Computed values

At the PBEsol level, PbCd5Te2S4 (P1) shows an orientationally averaged electronic relative permittivity εr,∞ of 7.327 and a mean long-wavelength refractive index of 2.707. According to r2SCAN+D3(BJ), Li2BaSnO4 (I-42m) has an orientationally averaged electronic relative permittivity εr,∞ of 3.472, a mean long-wavelength refractive index of 1.863 and an optical birefringence (extraordinary minus ordinary) of 0.039. According to r2SCAN+D3(BJ), Y2ZrO5 (Cmc2_1) (cell parameters taken from Bi2ZrO5) has an orientationally averaged electronic relative permittivity εr,∞ of 3.634 and a mean long-wavelength refractive index of 1.906. According to r²SCAN, SrCa2PbTe3Se (Pm) has an orientationally averaged electronic relative permittivity εr,∞ of 6.991 and a mean long-wavelength refractive index of 2.644. At the SOGGA11 level, Rb2HgSe2 (I4/mmm) shows an orientationally averaged electronic relative permittivity εr,∞ of 3.175 and a mean long-wavelength refractive index of 1.782. According to PBEsol, GaAl6Sb7 (R3m) (remark: doubtful) has an orientationally averaged electronic relative permittivity εr,∞ of 12.74, a direction-averaged lattice contribution to the thermal conductivity at 300 K of 29.84 W m-1 K-1, a lattice contribution to the thermal conductivity normal to the c axis at 300 K of 31.73 W m-1 K-1, a lattice contribution to the c-axis thermal conductivity at 300 K of 26.07 W m-1 K-1, an average lattice thermal conductivity of the isotopically pure crystal at 300 K of 30.37 W m-1 K-1 and a mean long-wavelength refractive index of 3.569. At the r2SCAN+D3(BJ)-ATM level, zinc germanate (Zn2GeO4) (I-42m) shows an orientationally averaged electronic relative permittivity εr,∞ of 3.350, a mean long-wavelength refractive index of 1.830 and an optical birefringence (extraordinary minus ordinary) of 0.014. Measurements on Zn2GeO4 (hexagonal, R-3) find a refractive index of 1.802 (at 589 nm, along c). At the PBEsol level, ordered Mg0.5Cd0.5O (I-42d) (remark: doubtful) shows an orientationally averaged electronic relative permittivity εr,∞ of 4.419, a direction-averaged lattice contribution to the thermal conductivity at 300 K of 12.58 W m-1 K-1, a lattice contribution to the thermal conductivity normal to the c axis at 300 K of 12.57 W m-1 K-1, a lattice contribution to the c-axis thermal conductivity at 300 K of 12.60 W m-1 K-1, an average lattice thermal conductivity of the isotopically pure crystal at 300 K of 13.11 W m-1 K-1 and a mean long-wavelength refractive index of 2.102. At the r2SCAN+D3(BJ)-ATM level, CdZn2SSe2 (Cm) ([100] axis strained uniaxially by +1%) shows an orientationally averaged electronic relative permittivity εr,∞ of 6.168 and a mean long-wavelength refractive index of 2.484. At the PBEsol level, Al5PAsSb3 (Imm2) (at 3 GPa) (remark: doubtful) shows an orientationally averaged electronic relative permittivity εr,∞ of 10.76 and a mean long-wavelength refractive index of 3.280. According to r2SCAN+D3(BJ), α-SrSiO3 (C2/c) has an orientationally averaged electronic relative permittivity εr,∞ of 2.635 and a mean long-wavelength refractive index of 1.623. When SrSiO3 (C2/c) is measured, the refractive index is 1.599 (at 589 nm, in the basal plane). At the AM05 level, PbCd2S3 (Imm2) (+4.5% uniaxial strain along [001]) shows an orientationally averaged electronic relative permittivity εr,∞ of 6.353 and a mean long-wavelength refractive index of 2.520. At the PBEsol level, half-Heusler ZrRuTe (remark: doubtful) shows an orientationally averaged electronic relative permittivity εr,∞ of 17.21 and a mean long-wavelength refractive index of 4.148. According to PBEsol, BeHgCd2S4 (R3m) (remark: doubtful) has an orientationally averaged electronic relative permittivity εr,∞ of 7.085 and a mean long-wavelength refractive index of 2.662. According to PBEsol+D3(BJ), Ba2BeN2 (I4/mmm) (remark: doubtful) has an orientationally averaged electronic relative permittivity εr,∞ of 6.861 and a mean long-wavelength refractive index of 2.619. According to PBEsol, PbSnZn2Te4 (I-4) (remark: doubtful) has an orientationally averaged electronic relative permittivity εr,∞ of 12.25 and a mean long-wavelength refractive index of 3.500. According to r²SCAN, NaLaIn2Cl6 (R3) has an orientationally averaged electronic relative permittivity εr,∞ of 3.261, a mean long-wavelength refractive index of 1.806 and an optical birefringence (extraordinary minus ordinary) of -0.013. According to r²SCAN, Zn4CdS3Te2 (P1) has an orientationally averaged electronic relative permittivity εr,∞ of 6.553 and a mean long-wavelength refractive index of 2.560. At the PBEsol level, AuSnAs (R3m) (remark: doubtful) shows an orientationally averaged electronic relative permittivity εr,∞ of 13.04 and a mean long-wavelength refractive index of 3.610. At the r²SCAN level, GaAlSSe2 (Cc) shows an orientationally averaged electronic relative permittivity εr,∞ of 5.655 and a mean long-wavelength refractive index of 2.378. At the r²SCAN level, La3YPd4O10 (Pm) shows an orientationally averaged electronic relative permittivity εr,∞ of 6.575 and a mean long-wavelength refractive index of 2.564. According to PBEsol, SrPb3S4 (R-3m) (remark: doubtful) has an orientationally averaged electronic relative permittivity εr,∞ of 10.87 and a mean long-wavelength refractive index of 3.297. According to r²SCAN, Na2MgZrSe4 (P2/m) (ε_biax = +0.5% in the (010) plane) (remark: doubtful) has an orientationally averaged electronic relative permittivity εr,∞ of 6.542 and a mean long-wavelength refractive index of 2.558. At the SG4 level, ordered ZnS0.5Se0.5 (I-42d) shows an orientationally averaged electronic relative permittivity εr,∞ of 6.691, a mean long-wavelength refractive index of 2.587 and an optical birefringence (extraordinary minus ordinary) of 0.005.